DFT results

According to PBE+D3, a (0001)-oriented surface of Ag (R-3m) (4.7-Å-thick slab) (remark: doubtful: it includes the strain energy of another functional's geometry) has a surface energy per unit area of 1.28 J m⁻². In the lab, Ag (Fm-3m) shows a mean surface energy of 1.13 J/m² (solid-vapor).

At the PBE level, a (110)-oriented surface of CsCl-type RuSi (Pm-3m) (8.3-Å-thick slab) shows a surface energy per unit area of 1.65 J m⁻².

At the PBE level, a (001)-oriented surface of B20 CoSi (11.1-Å-thick slab) shows a surface energy per unit area of 1.92 J m⁻².

According to r2SCAN, the (001) surface of BiS2 (C2/m) (4.4 Å film) has a surface energy per unit area of 0.12 J m⁻².